Simulation summary

| crystal | space group | system | method | remark | defect formation energy [eV] |
|---|---|---|---|---|---|
| Si7GeSn6 | No. 44 | V_Sn (q = 0) (site 2 of 6), 28-atom host supercell, chemical potentials taken from the elemental phases | DFT-PBEsol | doubtful: a reported test of magnetic order or of stability may not show what is said of it | 1.73 |
| Cu2Zr2GeSiAs2 | No. 115 | As_Cu (q = 0) (site 2 of 2), 32-atom host supercell, chemical potentials taken from the elemental phases | DFT-r2SCAN | - | 2.86 |
| ZnPd2CoSc4 | No. 166 | V_Sc (q = 0) (next to 3 Co, 4 Pd, 6 Sc and 1 Zn), 32-atom host supercell, chemical potentials taken from the elemental phases | DFT-PBEsol | - | 1.48 |
| ZrCuCsSe3 | No. 63 | V_Zr (q = 0), 36-atom host supercell, chemical potentials taken from the elemental phases | r²SCAN+rVV10 | - | 7.07 |
| Pd2CuSn | P4/mmm | neutral Cu vacancy, 32-atom cell, from the pure elements | PET-OMat-S (machine-learned potential) | - | 0.42 |
| ZnNiLa2O6 | No. 12 | H_i (q = 0), 40-atom host supercell, chemical potentials taken from the elemental phases | MS1 | doubtful: it includes the strain energy of another functional's geometry | 0.45 |
| Zn4Ba4N | No. 139 | V_N (q = 0), 36-atom host supercell, chemical potentials taken from the elemental phases | PET-OMat-S (machine-learned potential) | - | 0.82 |
| MgCd5ZnTe7 | R3m | neutral Te vacancy (site 6 of 7), 42-atom cell, from the pure elements | DFT-PBEsol | - | 2.46 |
| CrSb3S8 | R-3m | neutral S vacancy (next to 3 Sb), 24-atom cell, from the pure elements | DFT-HSE06 | doubtful: it includes the strain energy of another functional's geometry | 0.61 |
| GaNb4Te6Se2 | No. 44 | Nb_Te (q = 0) (site 2 of 3), 26-atom host supercell, chemical potentials taken from the elemental phases | DFT-PBEsol | - | 3.26 |
| Sn4S5 | No. 87 | V_S (q = 0) (5-fold site), 36-atom host supercell, S-rich regime | DFT-r2SCAN | - | 0.50 |
| YLaAsSb | No. 160 | La_Y (q = 0), 28-atom host supercell, chemical potentials taken from the elemental phases | DFT-HSE06 | doubtful: it includes the strain energy of another functional's geometry | -0.06 |